PBEsol predicts that intermetallic Pd₃PtCu₂Al₂ [Fmm2] has a density of states within about 0.4 eV of the Fermi energy of 0.264 states/eV per atom, a modulus of rigidity (Hill average) of 68.24 GPa, a VRH Young's modulus of 182.9 GPa, a maximum phonon frequency at Γ (simulation cell) of 343.0 cm⁻¹, an enthalpy of mixing ΔH_mix from the Pmmm end members Pt₂CuAl and Pd₂CuAl of -5.669 meV atom⁻¹ and a Poisson's ratio from the Hill-averaged bulk and shear moduli of 0.340.

PBEsol predicts that the (010) surface of vanadium aluminum oxide (VAlO₃) [P2₁/m] (12.2 Å film) (remark: not the ground state; doubtful: the cell isn't fully relaxed) has a work function of 4.02 eV.

PBEsol predicts that the (010) surface of Cd2HgTe3 [Cc] (6.9 Å film) has a calculated electronic band gap of 1.25 eV.

vdW-DF2 gives H₄NBr phase III a C44 of 7.43 GPa and a Poisson's ratio from the Hill-averaged bulk and shear moduli of 0.268.

r²SCAN+D4 gives Te-site As in B3 MgTe (1 in 16) a substitution energy E_sub of 2.34 eV.

r2SCAN predicts that a neutral Sb-on-P antisite (next to 6 Ti) in ZrTi3Sb2P2 [P3m1] (32-atom cell) has a density of states within about 0.4 eV of the Fermi energy of 0.420 states/eV per atom.

PBEsol predicts that Se-site Br (site 3 of 8) in hafnium zirconium tin selenide (Hf₂ZrSnSe₈) [P3m1] (1 in 24) (remark: doubtful) has a total spin magnetic moment of the cell of 0.000 μ_B and a largest on-site spin moment of 0.000 μ_B.

r2SCAN gives the (110) surface of ordered Nb₂W₀.₅Mo₂.₅ [P4/mmm] (4.5 Å film) a surface energy γ of 2.86 J m⁻².

PBEsol gives Ca-site Ba in calcium nickel indium antimonide (Ca₂Ni₄InSb₃) [C222] (1 in 6) a density of states within about 0.4 eV of the Fermi energy of 0.564 states/eV per atom.

HSE06 gives a film, in (112̄0) orientation, of intermetallic RuAgCu₂ (about 8 Å thick, with Pt for the outermost Ag) a calculated electronic band gap of 0.00 eV.

r²SCAN+D3(BJ) gives ordered GaSe₀.₇₅S₀.₂₅ [Cm] a volume of 23.7 A^3/atom.

r²SCAN+rVV10 predicts that the (100) surface of intermetallic Sc₅Al₃ [I4/mmm] (8.7 Å film) has a density of states within about 0.2 eV of the Fermi energy of 1.194 states/eV per atom.

HSE06 gives Zr₈N₂O₃ [C2/m] a calculated electronic band gap of 0.00 eV.

optB88-vdW predicts that intermetallic Sr₆LiMgPd₆ [C2/m] has a calculated electronic band gap of 0.00 eV.

PBEsol predicts that In-site Si in ordered LaAg₂In₀.₅Ga₁.₅ [P4̄m2] (1 in 4) has a substitution energy E_sub of -0.07 eV.

HISS predicts that the (100) surface of SrAgTeF [P4/nmm] (8.6 Å film) has a conduction band minimum below the vacuum level of 2.11 eV.